a shorted capacitor of wurtzite AlN (0001) between Pt(111) electrodes, 8 cation planes thick, fcc Pt strained to fit the film, abrupt single-domain model, with 1/3 N removed for each outermost cation at its top interface; PBEsol on r²SCAN+rVV10 geometries (remark: not checked against measurements; an electrode reconstructed); difference between the polarities in the two interfaces' mean electron barrier (polarized up minus down) -0.66 eV; energy difference between the polarities (polarized up minus down) 0.73 J/m²
ferroelectric Pca2_1 Hf₀.₅Zr₀.₅O₂(001) film sandwiched between N-terminated TiN(111) electrodes under short-circuit conditions, 8 cation planes thick, ordered alloy, rock-salt TiN strained to fit the film, abrupt single-domain model, polarization counted from cubic fluorite, with 1 O added for each outermost cation at its top interface; r²SCAN+rVV10 (remark: not checked against measurements; an electrode reconstructed; sensitive to spin); difference between the polarities in the two interfaces' mean electron barrier (polarized up minus down) -1.89 eV
a shorted capacitor of wurtzite AlN (0001) on Pt(111) and under Ti-ended TiN(111), 8 cation planes thick, fcc Pt and rock-salt TiN strained to fit the film, abrupt single-domain model; RPBE on r²SCAN+rVV10 geometries (remark: not checked against measurements; an electrode reconstructed); difference between the polarities in the two interfaces' mean electron barrier (polarized up minus down) 0.17 eV; energy difference between the polarities (polarized up minus down) 3.13 J/m²
ferroelectric Pca2_1 ZrO₂(001) film sandwiched between Ti-terminated TiN(111) electrodes under short-circuit conditions, 8 cation planes thick, rock-salt TiN strained to fit the film, abrupt single-domain model, polarization counted from cubic fluorite, with 1 O removed for each outermost cation at its top interface; TASK on r²SCAN+rVV10 geometries (remark: not checked against measurements; a band edge is near the Fermi level in r2SCAN+rVV10, so carriers may spill into the film; electrons in the film probably pin an interface's barrier); difference between the polarities in the two interfaces' mean electron barrier (polarized up minus down) -0.32 eV
Mo(110)/w-Al₀.₆₇Sc₀.₃₃N(0001)/Mo(110) capacitor in short circuit, 8 cation planes thick, ordered alloy with zigzag chains of the rarer cation, bcc Mo strained to fit the film, abrupt single-domain model, with Nb in place of the metal of the electrode's first plane at its top interface; RPBE on r²SCAN+rVV10 geometries (remark: not checked against measurements); difference between the polarities in the two interfaces' mean electron barrier (polarized up minus down) 0.12 eV; energy difference between the polarities (polarized up minus down) 0.37 J/m²
short-circuited Mo(110)/Pca2_1-ZrO₂(001)/Mo(110) heterostructure, 8 cation planes thick, bcc Mo strained to fit the film, abrupt single-domain model, polarization counted from cubic fluorite, with 1/2 O added and 1/2 H added for each outermost cation at its top interface; TASK on r²SCAN+rVV10 geometries (remark: not checked against measurements); difference between the polarities in the two interfaces' mean electron barrier (polarized up minus down) 0.05 eV
wurtzite-type Al₀.₆₇Sc₀.₃₃N(0001) capacitor with Ti-terminated TiN(111) electrodes at zero bias, 8 cation planes thick, ordered alloy with zigzag chains of the rarer cation, rock-salt TiN strained to fit the film, single domain, with 1/3 O added for each outermost cation at its top interface; LDA on r²SCAN+rVV10 geometries (remark: not checked against measurements; the electrode is strained by up to 5.6%; an interface reacted; sensitive to spin; carriers spilled into the film in r2SCAN+rVV10, so barriers and fields reflect a pinned band edge, not the interface); difference between the polarities in the two interfaces' mean electron barrier (polarized up minus down) 0.26 eV
short-circuited Pt(111)/Hf₀.₅Zr₀.₅O₂(111)/Pt(111) capacitor with the film in the ferroelectric Pca2_1 phase, 6 cation planes thick, ordered alloy, fcc Pt strained to fit the film, abrupt single-domain model, polarization counted from cubic fluorite, with 1/2 N added for each outermost cation at its top interface; RPBE on r²SCAN+rVV10 geometries (remark: not checked against measurements; an electrode reconstructed); difference between the polarities in the two interfaces' mean electron barrier (polarized up minus down) -0.36 eV; energy difference between the polarities (polarized up minus down) -0.15 J/m²